First-principles data

Within HSE06, CuGa₂LiS₂Se₂ (C2) ((010) in-plane biaxial strain of +1.2%) is found to have a maximum first-shell Ga–neighbour separation r_max of 2.414 Å and a relative change in the (010) interplanar spacing of -1.378 %.

Within MACE-MPA-0 (machine-learned potential), Ag₂NiSi (I4/mmm) (remark: without LO-TO splitting) is found to have a maximum zone-center phonon frequency (no LO-TO splitting) of 206 cm^-1.

Hg₂SSe₄TeZn₄ (C2) was studied in HSE06, where its average bond length from S to its 4 closest atoms equals 2.484 Å and its average bond length from Te to its 4 closest atoms equals 2.697 Å.

Ag₂Cu₂S₄Ti (I4̄2m) was studied in GGA-PBEsol (remark: doubtful), where its average electron effective mass equals 0.87 m0.

Fe₅Hf (F4̄3m) (+1.2% uniaxial deformation along [110]) was studied in r²SCAN, where its D(E) averaged from about 0.2 eV below to about 0.2 eV above E_F equals 0.366 states/eV per atom, its spin polarization near E_F equals -25.45 %, its maximum local spin moment equals 3.050 μ_B, its strain energy per atom equals 1.443 meV per atom and its uniaxial stress (tension positive) equals 2.833 GPa.

F₆PbRb₂Zn (Fm3̄m) (at a pressure of 2.5 GPa) was studied in vdW-DF, where its volume per atom equals 18 A^3/atom.

Within HSE06, CdHg₂MgSe₄ (I4̄2m) is found to have a computed minimum vertical band gap of 1.113 eV.

thortveitite-type In₂O₇Si₂ (-2.4% axial strain along [010] at fixed cross-section) was studied in r²SCAN, where its low-frequency dielectric constant equals 9.

Au4SnPbSb4 (C2/m) was studied in AM05 (remark: doubtful: it includes the strain energy of another functional's geometry), where its enthalpy of formation equals 0.1 eV/atom.

Hf3MoRu2 (P4/mmm) was studied in HSE06 (remark: doubtful), where its D(E) averaged from about 0.2 eV below to about 0.2 eV above E_F equals 0.546 states/eV per atom.

Within SCAN, In4GaAsSb4 (R3m) (at 6 GPa) is found to have a computed band-gap energy of 0.0 eV.

K2NbRuO6 (Fm-3m) was studied in rev-vdW-DF2+SOC, where its D(E) averaged from about 0.2 eV below to about 0.2 eV above E_F equals 0.520 states/eV per atom.

Within HSE06+D3, AlAuSe₂ (Pccm) is found to have a computed band-gap energy of 2.4 eV.

PtS (P4₂/m) (-3% uniaxial deformation along [110]) was studied in GFN1-xTB (tight binding) (remark: doubtful: the gap is so narrow that the bands may be crossed or inverted), where its computed band-gap energy equals 0.1 eV. In the lab, unstrained PtS (P42/mmc) shows an optical gap of 0.8 eV (298 K).

CNi₃ (R3̄c) ((101̄0) in-plane biaxial strain of +2%) was studied in r²SCAN, where its D(E) averaged from about 0.2 eV below to about 0.2 eV above E_F equals 0.628 states/eV per atom, its strain energy per atom equals 6.048 meV per atom and its direction-averaged in-plane stress σ_ip (positive for tension) equals 5.100 GPa.

Cu₃InMg₂ (Cmmm) was studied in HSE06, where its lowest ω_opt(Γ) (< 0 if imaginary) equals 51.54 cm^-1.